HSE06@PBE predicts that rhombohedral BiSbSTe$_{2}$ in R3m has a computed band gap of 0.82 eV.

BLYP gives triclinic TiSn$_{2}$HfO$_{8}$ in P$\bar{1}$ a computed band gap of 2.14 eV.

DFT-HSE06 gives chalcopyrite CuGaSe$_{2}$ a computed band gap of 1.12 eV. In the lab, CuGaSe2 (I-42d) shows a band gap of 1.68 eV (chalcopyrite).

DFT-PBEsol predicts that ferroelectric LiNbO$_{3}$ has a computed band gap of 3.50 eV. In the lab, it shows a band gap of 4.0 eV (approximate value).